Calculated properties

RuCl2(CO)3 + SiCl2 → Ru(SiCl3)Cl(CO)3 (insertion, gas phase) by PBE0-D3(BJ)//ωB97X-D3(BJ) (remark: the same calculation in ωB97M-V missed its lab check on transition metals' reaction enthalpies) => reaction enthalpy at 298 K -293.0 kJ/mol
the gas-phase ligand exchange SiHCl2CH3 + Al(CH3)3 → SiHCl(CH3)2 + Al(CH3)2Cl by CCSD(T)//ωB97X-D3(BJ) (remark: not checked against measurements) => reaction enthalpy at 298 K -81.3 kJ/mol